DFT results

Formula, Symmetry, Method, Result
orthorhombic Nb3Ba2RbO10, "Amm2, #38", r2SCAN, optical dielectric constant 4.47; lowest zone-centre optical mode frequency -128 cm⁻¹; ω_max(Γ) with LO–TO splitting 924 cm⁻¹
trigonal BeBF5, "P31c, #159", r2SCAN, optical dielectric constant 1.54; lowest zone-centre optical mode frequency 15 cm⁻¹; ω_max(Γ) with LO–TO splitting 1399 cm⁻¹
rhombohedral PbCO3, "R3m, #160", r2SCAN, optical dielectric constant 4.08
Si3O5F2, Ama2, r2SCAN, optical dielectric constant 1.62; lowest zone-centre optical mode frequency 27 cm⁻¹; ω_max(Γ) with LO–TO splitting 1226 cm⁻¹
monoclinic Hg2As3Cl, "C2/c, #15", r2SCAN, optical dielectric constant 10.90
rhombohedral LuRbO2, "R-3m, #166", r2SCAN, optical dielectric constant 3.53; lowest zone-centre optical mode frequency 70 cm⁻¹; ω_max(Γ) with LO–TO splitting 496 cm⁻¹
ReO3-type ZrCaF6, -, r2SCAN, optical dielectric constant 1.90; lowest zone-centre optical mode frequency 18 cm⁻¹; ω_max(Γ) with LO–TO splitting 629 cm⁻¹
natroxalate (Na2C2O4), -, HSE06, optical dielectric constant 2.19; lowest zone-centre optical mode frequency 62 cm⁻¹; ω_max(Γ) with LO–TO splitting 1790 cm⁻¹
triclinic Si3H3OBr7·H2O, "P1, #1", r2SCAN, optical dielectric constant 2.54